Calculated properties

Formula & Symmetry & Method & Average volume per atom [Å3/atom] \\
\hline
Ir3Rb2O8 & R-3m & r²SCAN & 16.2 \\
BeAgNaSiS4 & C2221 & r²SCAN & 20.2 \\
Mo7VPd4N6 & P-6m2 & r²SCAN & 11.6 \\
Ca2TiSnS6O24 & R3 & r2SCANh & 14.8 \\
ZrScC & Pmmn & r²SCAN & 17.4 \\
Lu2Os2O7 & Fd-3m & r²SCAN & 11.7 \\
Sn12Ti3PdO32 & Fmmm & r2SCANh & 11.6 \\
Na3TeF & Pm-3m & r2SCAN+rVV10 & 20.0 \\
TaBiO3 & Fd-3m & r²SCAN & 15.0 \\
Bi5La3O12 & C2/m & r²SCAN & 18.0 \\
SnCs2TeS4 & I4/mcm & r2SCAN+rVV10 & 30.6 \\
Pt44La15B16 & I4mm & r²SCAN & 16.8 \\